Computed values

r2SCAN run on palladium(II) disulfate (P2₁/c, no. 14), single O ↔ S site swap, charge: 0 (remark: ends as another defect, in which an exchanged atom lies far from the site that it was given) finished: formation energy of a close antisite pair = 5.24 eV